DFT (PBE) run on Cs4HfGeCl12 (R-3m) finished: volume = 33.3 Å3/atom
PET-OMat-S (machine-learned potential) run on monoclinic TaW3GeSi7 (Cm) finished: volume = 14.1 Å3/atom
DFT (PBE) run on rhombohedral AlGaAsSb (R3m), biaxial ε∥ = +1.6%, (0001) plane finished: lattice parameter a = 4.289 angstrom, lattice parameter c = 20.59 angstrom, mass per unit volume = 4.456 g/cc, avg. NN distance rNN = 2.557 angstrom, shortest Ga–neighbor distance in the first coordination shell = 2.499 angstrom, largest Ga–ligand distance in the first coordination shell = 2.651 angstrom
DFT (r2SCAN) run on triclinic SnSiGeO6 (P1), biaxial ε∥ = -4.5%, (001) plane (remark: doubtful) finished: hole effective mass (harmonic mean over directions) = 6.536 m0
DFT (PBEsol) run on HfNbO4 (P21/c) finished: mass per unit volume = 7.719 g/cc, avg. NN distance rNN = 2.038 angstrom, lattice parameter a = 5.711 angstrom, b-axis lattice constant = 4.797 angstrom, lattice parameter c = 5.771 angstrom, conventional unit cell angle β = 114.1 °
MACE-MPA-0 (machine-learned potential) run on hexagonal Mg2RbCsCl6 (P-6m2), biaxial ε∥ = -3%, (0001) plane finished: energy difference ΔE with respect to the unstrained lattice = 5.869 meV/atom, mean in-plane normal stress in the tension-positive convention = -1.220 GPa
PET-MAD-S 1.6 (machine-learned potential) run on tetragonal Mo2Nb2GeSi7 (P4mm) finished: formation energy per atom = -0.42 eV/atom
DFT (PBE) run on cubic AlTlMg2 (F-43m), at the lattice parameters of Mg2TlIn finished: density of states within about 0.2 eV of the Fermi energy = 0.425 states/eV per atom
HSE06@PBE run on trigonal HfSSe (P3m1), (0001) in-plane biaxial strain of +2%, no out-of-plane cell relaxation finished: calculated smallest valence-to-conduction band gap at the same k-point = 2.594 eV
DFT (LDA) run on trigonal Al2LaYO6 (P-3m1) finished: electron effective mass m* = 0.41 m0
PET-OMat-S+D3(BJ) (machine-learned potential) run on Bi2Te3, freestanding sheet, biaxially strained in plane by -1% finished: energy difference ΔE with respect to the unstrained lattice = 1.237 meV/atom, average in-plane stress (tensile positive) = -0.613 N/m
r2SCAN+D4 run on B3 MgSe finished: polycrystalline shear modulus in the Voigt-Reuss-Hill approximation = 17.71 GPa, E_VRH = 47.66 GPa, stiffness matrix element C11 = 64.40 GPa, stiffness matrix element C12 = 44.75 GPa, stiffness matrix element C44 = 26.27 GPa
DFT (PBE) run on orthorhombic Nb2ZrHfO8 (C222) finished: mass per unit volume = 5.827 g/cc, avg. NN distance rNN = 2.055 angstrom, lattice parameter a = 5.673 angstrom, b-axis lattice constant = 10.33 angstrom, lattice parameter c = 5.674 angstrom, mean distance d_avg of the 6 nearest atoms from the Nb site = 2.061 angstrom
hybrid DFT (HSE06) run on monoclinic TaLi5O5 (C2/m) finished: calculated energy gap = 5.33 eV
DFT (PBE) run on tetragonal ZnPtY2 (P4/mmm), biaxial ε∥ = +1%, (001) plane finished: minimum optical phonon frequency ω_min at the Γ point (imaginary modes negative) = 78.67 cm-1
LAK run on tetragonal TiLiO2 (P4/mmm) finished: density of states within about 0.2 eV of the Fermi energy = 0.294 states/eV per atom, average electron speed at the Fermi level = 5.108 10⁵ m/s